Computed values

Calculations on the gas-phase dissociation SnH(vinyl)⁻ → Sn(vinyl)⁻ + H with ωB97M-V//ωB97X-D3(BJ) (remark: not checked against measurements) yield an energy of dissociation at 0 K of 2.69 eV. Calculations on the gas-phase dissociation TaCl4(OSiMe3)⁺ (in loosely held pieces) → TaCl4 + OSiMe3⁺ (rearranged) with ωB97M-V//ωB97X-D3(BJ) (remark: not checked against measurements) yield an energy of dissociation at 0 K of 1.49 eV. Calculations on loss of OH⁺ from gaseous GaCl(OH)2⁺ to leave neutral GaCl(OH) with ωB97M-V//ωB97X-D3(BJ) (remark: not checked against measurements) yield an energy of dissociation at 0 K of 6.19 eV. With ωB97M-V//ωB97X-D3(BJ), we obtain for the gas-phase dissociation GeCl3(NMe2)⁺ → GeCl3⁺ + NMe2 (remark: not checked against measurements) an energy of dissociation at 0 K of 3.07 eV. With ωB97M-V//ωB97X-D3(BJ), we obtain for SiCl2(NSi2H6)⁺ formation from gaseous SiCl3(NSi2H6)⁺ by neutral loss of Cl (remark: not checked against measurements) an energy of dissociation at 0 K of 2.09 eV. Calculations on the gas-phase dissociation AsMe2(iPr)⁺ → AsMe2 + iPr⁺ with ωB97M-V//ωB97X-D3(BJ) (remark: not checked against measurements) yield an energy of dissociation at 0 K of 1.99 eV. Calculations on the gas-phase dissociation SnH(NMe2)⁻ → Sn(NMe2)⁻ + H with ωB97M-V//ωB97X-D3(BJ) (remark: not checked against measurements) yield an energy of dissociation at 0 K of 2.70 eV. Calculations on the gas-phase dissociation ZnCl(NSi2H6)⁻ → ZnCl⁻ + NSi2H6 with ωB97M-V//ωB97X-D3(BJ) (remark: not checked against measurements) yield an energy of dissociation at 0 K of 2.74 eV.